Formula & Symmetry & System & Method & Result \\
\hline
(110) AsCuGa2Se2 surface & #36 & 11.9 Å film & SG4 & computed lowest direct bandgap 0.639 eV \\
(10-10) In3RhSn2Sr3 surface & #189 & 20.0 Å film & HSE & computed band gap 0.00 eV \\